DFT results

r2SCAN run on BaN3Cl (0 1 0) surface (space group #11), t_film = 6.7 Å finished: surface energy = 0.4 J/m2